Relaxed structures from a DFT study of SiH2SiH2 adsorbed on Si-terminated Mo3Si(110) precovered with 4.4 Cl per nm²

They can include metastable forms and reference structures, such as a clean host or a free molecule. Learned potentials proposed many of the starting structures, and made any amorphous part.

A slab (Cl6H4Mo48Si26), relaxed in rev-vdW-DF2 with the first 32 atoms held:
84
Lattice="11.9807 0 0 -3.9936 11.2955 0 0 0 22.5" pbc="T T F"
Si 5.99 0 6
Si 9.984 1.412 6
Si 1.997 2.824 6
Si 5.99 4.236 6
Si -1.997 5.648 6
Si 1.997 7.06 6
Si 5.99 8.472 6
Si -1.997 9.884 6
Mo 0.499 0.706 6.865
Mo 3.494 0.706 6.865
Mo -0.499 3.53 6.865
Mo 8.486 3.53 6.865
Mo 4.493 6.354 6.865
Mo 7.488 6.354 6.865
Mo 0.499 9.178 6.865
Mo 3.494 9.178 6.865
Mo 7.987 0.706 7.729
Mo 5.99 2.118 7.729
Mo 3.994 3.53 7.729
Mo 1.997 4.942 7.729
Mo 0 6.354 7.729
Mo -1.997 7.766 7.729
Mo 7.987 9.178 7.729
Mo 5.99 10.589 7.729
Mo 1.498 2.118 8.594
Mo 10.483 2.118 8.594
Mo 6.489 4.942 8.594
Mo 9.485 4.942 8.594
Mo 2.496 7.766 8.594
Mo 5.491 7.766 8.594
Mo -1.498 10.589 8.594
Mo 1.498 10.589 8.594
Si 3.996 1.422 9.421
Si 7.971 2.83 9.428
Si 0.008 4.247 9.424
Si 3.992 5.646 9.437
Si 7.997 7.063 9.422
Si -0.002 8.47 9.43
Si -3.978 11.279 9.423
Si 4.004 9.899 9.459
Mo 9.438 0.649 10.333
Mo 6.553 0.779 10.321
Mo 5.405 3.474 10.342
Mo 2.549 3.615 10.341
Mo -1.439 6.432 10.332
Mo 6.558 9.248 10.317
Mo 1.452 6.284 10.362
Mo -2.541 9.05 10.37
Mo 2.005 0.71 11.083
Mo -0.01 2.111 11.121
Mo 9.983 3.505 11.113
Mo 7.999 4.954 11.1
Mo 3.996 7.774 11.11
Mo 2.002 9.188 11.148
Mo 0.013 10.592 11.116
Mo 6.004 6.38 11.161
Mo 7.63 2.253 12.043
Mo 7.569 10.766 12.02
Mo 4.343 1.945 12.082
Mo 4.418 10.539 12.134
Mo 0.381 4.752 12.162
Mo 8.32 7.519 12.241
Mo -0.391 7.915 12.238
Mo 3.61 5.087 12.257
Si 6.073 0.032 12.706
Si 2.018 2.809 12.69
Si 5.978 4.258 12.683
Si -1.987 5.622 12.663
Si 2.036 7.096 12.746
Si 5.987 8.523 12.685
Si -1.952 9.887 12.671
Si 9.97 1.387 12.858
H 3.833 4.83 13.998
H -0.734 8.051 13.974
Si 2.001 4.895 14.134
Si -0.066 6.341 14.128
Cl 4.874 0.872 14.412
Cl 7.048 3.449 14.406
Cl -3.093 10.662 14.362
Cl 5.042 9.283 14.503
Cl 8.216 7.439 14.63
Cl 10.328 1.882 14.898
H 2.09 4.577 15.588
H -0.371 6.325 15.585

A slab (Cl6H4Mo48Si26), relaxed in rev-vdW-DF2 with the first 32 atoms held:
84
Lattice="11.9807 0 0 -3.9936 11.2955 0 0 0 22.5" pbc="T T F"
Si 5.99 0 6
Si 9.984 1.412 6
Si 1.997 2.824 6
Si 5.99 4.236 6
Si -1.997 5.648 6
Si 1.997 7.06 6
Si 5.99 8.472 6
Si -1.997 9.884 6
Mo 0.499 0.706 6.865
Mo 3.494 0.706 6.865
Mo -0.499 3.53 6.865
Mo 8.486 3.53 6.865
Mo 4.493 6.354 6.865
Mo 7.488 6.354 6.865
Mo 0.499 9.178 6.865
Mo 3.494 9.178 6.865
Mo 7.987 0.706 7.729
Mo 5.99 2.118 7.729
Mo 3.994 3.53 7.729
Mo 1.997 4.942 7.729
Mo 0 6.354 7.729
Mo -1.997 7.766 7.729
Mo 7.987 9.178 7.729
Mo 5.99 10.589 7.729
Mo 1.498 2.118 8.594
Mo 10.483 2.118 8.594
Mo 6.489 4.942 8.594
Mo 9.485 4.942 8.594
Mo 2.496 7.766 8.594
Mo 5.491 7.766 8.594
Mo -1.498 10.589 8.594
Mo 1.498 10.589 8.594
Si 3.999 1.43 9.44
Si 7.986 2.822 9.43
Si 0.013 4.247 9.432
Si 3.983 5.65 9.407
Si 7.995 7.054 9.433
Si -0.005 8.466 9.432
Si 4.002 9.892 9.442
Si 7.987 11.285 9.433
Mo 9.452 0.621 10.33
Mo 6.525 0.797 10.315
Mo 5.434 3.461 10.342
Mo 2.536 3.618 10.33
Mo -1.445 6.427 10.348
Mo -2.536 9.076 10.341
Mo 6.543 9.261 10.338
Mo 1.439 6.283 10.371
Mo 1.999 0.705 11.078
Mo 9.995 3.537 11.103
Mo 7.965 4.927 11.131
Mo 5.982 6.338 11.111
Mo 3.997 7.767 11.12
Mo 1.997 9.197 11.111
Mo -0.008 2.111 11.157
Mo 0.014 10.608 11.151
Mo 7.571 2.284 12.048
Mo 4.431 1.974 12.132
Mo 3.595 5.103 12.127
Mo 8.366 7.561 12.086
Mo 4.414 10.43 12.107
Mo 7.572 10.779 12.11
Mo 0.424 4.758 12.236
Mo -0.411 7.948 12.228
Si 6.022 0.077 12.709
Si 9.956 1.373 12.716
Si 2 2.774 12.683
Si 9.974 5.65 12.698
Si 5.968 8.522 12.692
Si -1.976 9.905 12.672
Si 5.977 4.221 12.84
Si 2.018 7.169 12.755
H 3.773 4.788 13.871
H -0.721 8.104 13.97
Si 2.085 5.174 14.13
Si -0.11 6.393 14.121
Cl 8.835 2.213 14.431
Cl 7.179 7.771 14.399
Cl 3.165 10.547 14.45
Cl -3.122 10.584 14.429
Cl 3.216 2.07 14.469
Cl 6.275 4.49 14.935
H 2.222 4.909 15.59
H -0.33 6.418 15.595

A slab (Cl6H4Mo48Si26), relaxed in rev-vdW-DF2 with the first 32 atoms held:
84
Lattice="11.9807 0 0 -3.9936 11.2955 0 0 0 22.5" pbc="T T F"
Si 5.99 0 6
Si 9.984 1.412 6
Si 1.997 2.824 6
Si 5.99 4.236 6
Si -1.997 5.648 6
Si 1.997 7.06 6
Si 5.99 8.472 6
Si -1.997 9.884 6
Mo 0.499 0.706 6.865
Mo 3.494 0.706 6.865
Mo -0.499 3.53 6.865
Mo 8.486 3.53 6.865
Mo 4.493 6.354 6.865
Mo 7.488 6.354 6.865
Mo 0.499 9.178 6.865
Mo 3.494 9.178 6.865
Mo 7.987 0.706 7.729
Mo 5.99 2.118 7.729
Mo 3.994 3.53 7.729
Mo 1.997 4.942 7.729
Mo 0 6.354 7.729
Mo -1.997 7.766 7.729
Mo 7.987 9.178 7.729
Mo 5.99 10.589 7.729
Mo 1.498 2.118 8.594
Mo 10.483 2.118 8.594
Mo 6.489 4.942 8.594
Mo 9.485 4.942 8.594
Mo 2.496 7.766 8.594
Mo 5.491 7.766 8.594
Mo -1.498 10.589 8.594
Mo 1.498 10.589 8.594
Si 3.995 1.423 9.425
Si 7.974 2.821 9.439
Si 0.002 4.237 9.425
Si 3.989 5.638 9.439
Si 7.998 7.063 9.425
Si -0.01 8.465 9.431
Si 4.004 9.889 9.441
Si -3.987 11.28 9.428
Mo 9.426 0.631 10.323
Mo 6.558 0.774 10.33
Mo 5.416 3.465 10.34
Mo 1.454 6.293 10.328
Mo 6.56 9.254 10.332
Mo 2.539 3.619 10.369
Mo -1.428 6.422 10.358
Mo -2.555 9.058 10.371
Mo 2.007 0.692 11.081
Mo -0.007 2.114 11.118
Mo 9.987 3.511 11.108
Mo 7.982 4.952 11.101
Mo 3.995 7.772 11.114
Mo 2.002 9.186 11.14
Mo 0.011 10.58 11.111
Mo 5.991 6.368 11.156
Mo 4.36 1.939 12.072
Mo 7.615 2.253 12.082
Mo 4.387 10.489 12.15
Mo 7.597 10.778 12.058
Mo 0.462 4.865 12.178
Mo 3.6 5.095 12.247
Mo 8.3 7.525 12.225
Mo -0.391 7.907 12.224
Si 6.066 0.02 12.713
Si 9.936 1.346 12.693
Si 1.996 2.738 12.693
Si 5.954 4.256 12.687
Si 9.938 5.577 12.674
Si 5.983 8.509 12.679
Si -1.937 9.874 12.674
Si 2.094 7.176 12.783
H -0.622 7.902 14.025
Si 1.973 4.59 14.15
H 3.656 4.907 14.051
Si -0.334 6.218 14.145
Cl 4.85 0.838 14.415
Cl 7.018 3.437 14.424
Cl -3.087 10.64 14.382
Cl 5.135 9.408 14.489
Cl 8.191 7.429 14.62
Cl 2.277 7.559 14.953
H 1.982 4.417 15.628
H -0.488 6.159 15.622

A slab (Cl6H4Mo48Si26), relaxed in rev-vdW-DF2 with the first 32 atoms held:
84
Lattice="11.9807 0 0 -3.9936 11.2955 0 0 0 22.5" pbc="T T F"
Si 5.99 0 6
Si 9.984 1.412 6
Si 1.997 2.824 6
Si 5.99 4.236 6
Si -1.997 5.648 6
Si 1.997 7.06 6
Si 5.99 8.472 6
Si -1.997 9.884 6
Mo 0.499 0.706 6.865
Mo 3.494 0.706 6.865
Mo -0.499 3.53 6.865
Mo 8.486 3.53 6.865
Mo 4.493 6.354 6.865
Mo 7.488 6.354 6.865
Mo 0.499 9.178 6.865
Mo 3.494 9.178 6.865
Mo 7.987 0.706 7.729
Mo 5.99 2.118 7.729
Mo 3.994 3.53 7.729
Mo 1.997 4.942 7.729
Mo 0 6.354 7.729
Mo -1.997 7.766 7.729
Mo 7.987 9.178 7.729
Mo 5.99 10.589 7.729
Mo 1.498 2.118 8.594
Mo 10.483 2.118 8.594
Mo 6.489 4.942 8.594
Mo 9.485 4.942 8.594
Mo 2.496 7.766 8.594
Mo 5.491 7.766 8.594
Mo -1.498 10.589 8.594
Mo 1.498 10.589 8.594
Si 4.004 1.406 9.441
Si 7.985 2.81 9.424
Si -0.001 4.242 9.433
Si 3.986 5.648 9.445
Si 8.003 7.078 9.433
Si -0.009 8.467 9.427
Si 3.992 9.898 9.42
Si 7.983 11.285 9.422
Mo 9.423 0.633 10.345
Mo 6.56 0.767 10.342
Mo 5.421 3.45 10.326
Mo 2.569 3.598 10.328
Mo 1.424 6.284 10.338
Mo 6.533 9.242 10.338
Mo -1.418 6.449 10.358
Mo -2.558 9.109 10.38
Mo 2.001 0.709 11.125
Mo -0.001 2.096 11.104
Mo 9.985 3.533 11.12
Mo 7.985 4.942 11.073
Mo 5.995 6.349 11.126
Mo 4.017 7.79 11.099
Mo 1.988 9.158 11.147
Mo -0.002 10.574 11.111
Mo 4.349 1.974 12.11
Mo 7.626 2.29 12.08
Mo 0.357 4.769 12.089
Mo 3.642 5.056 12.101
Mo 8.332 7.582 12.104
Mo -0.281 7.949 12.236
Mo 4.349 10.463 12.233
Mo 7.557 10.749 12.167
Si 9.943 1.418 12.694
Si 2.032 2.831 12.7
Si 5.952 4.22 12.689
Si -1.963 5.628 12.679
Si 2.053 7.046 12.669
Si 6.025 8.495 12.714
Si -1.944 9.878 12.725
Si 2.004 11.27 12.692
H 4.223 10.665 14
Si 6.005 10.629 14.11
Cl 4.942 0.809 14.435
Cl 7.107 3.338 14.409
Cl 0.873 3.701 14.422
Cl 3.062 6.22 14.433
Cl 8.889 6.507 14.392
Si -3.284 10.446 14.508
Cl -0.145 8.015 14.627
H 1.097 0.4 15.234
H 8.41 9.353 15.484
H 5.906 10.752 15.591

A slab (Cl6H4Mo48Si26), relaxed in rev-vdW-DF2 with the first 32 atoms held:
84
Lattice="11.9807 0 0 -3.9936 11.2955 0 0 0 22.5" pbc="T T F"
Si 5.99 0 6
Si 9.984 1.412 6
Si 1.997 2.824 6
Si 5.99 4.236 6
Si -1.997 5.648 6
Si 1.997 7.06 6
Si 5.99 8.472 6
Si -1.997 9.884 6
Mo 0.499 0.706 6.865
Mo 3.494 0.706 6.865
Mo -0.499 3.53 6.865
Mo 8.486 3.53 6.865
Mo 4.493 6.354 6.865
Mo 7.488 6.354 6.865
Mo 0.499 9.178 6.865
Mo 3.494 9.178 6.865
Mo 7.987 0.706 7.729
Mo 5.99 2.118 7.729
Mo 3.994 3.53 7.729
Mo 1.997 4.942 7.729
Mo 0 6.354 7.729
Mo -1.997 7.766 7.729
Mo 7.987 9.178 7.729
Mo 5.99 10.589 7.729
Mo 1.498 2.118 8.594
Mo 10.483 2.118 8.594
Mo 6.489 4.942 8.594
Mo 9.485 4.942 8.594
Mo 2.496 7.766 8.594
Mo 5.491 7.766 8.594
Mo -1.498 10.589 8.594
Mo 1.498 10.589 8.594
Si 4.004 1.433 9.435
Si 7.978 2.829 9.421
Si 0.012 4.249 9.416
Si 3.991 5.643 9.419
Si 7.995 7.059 9.43
Si -0.007 8.469 9.434
Si 4.001 9.891 9.442
Si -3.985 11.284 9.438
Mo 9.447 0.616 10.324
Mo 6.518 0.805 10.315
Mo 2.551 3.602 10.322
Mo -1.446 6.435 10.339
Mo -2.523 9.081 10.345
Mo 6.548 9.265 10.338
Mo 5.419 3.449 10.379
Mo 1.436 6.29 10.355
Mo 2.013 0.723 11.108
Mo -0.007 2.118 11.127
Mo 9.993 3.537 11.09
Mo 7.971 4.935 11.123
Mo 5.986 6.348 11.112
Mo 3.998 7.763 11.13
Mo 1.998 9.182 11.101
Mo 0.021 10.615 11.161
Mo 7.584 2.292 12.026
Mo 8.376 7.573 12.087
Mo 4.431 10.424 12.101
Mo 7.589 10.791 12.102
Mo 0.363 4.77 12.165
Mo 3.589 5.105 12.169
Mo 4.361 1.92 12.282
Mo -0.402 7.921 12.255
Si 6.029 0.021 12.674
Si 9.969 1.373 12.702
Si 1.999 2.836 12.661
Si 9.968 5.668 12.691
Si 2.019 7.115 12.736
Si 5.984 8.524 12.694
Si -1.958 9.885 12.684
Si 6.002 4.278 12.824
H 3.806 4.839 13.913
H -0.691 8.043 14.003
Si 2.037 4.911 14.111
Si -0.012 6.35 14.137
Cl 8.824 2.207 14.402
Cl 7.22 7.825 14.404
Cl -3.07 10.641 14.421
Cl 3.128 10.595 14.435
Cl 4.352 1.796 14.67
Cl 6.388 4.568 14.886
H 2.151 4.585 15.56
H -0.353 6.328 15.588
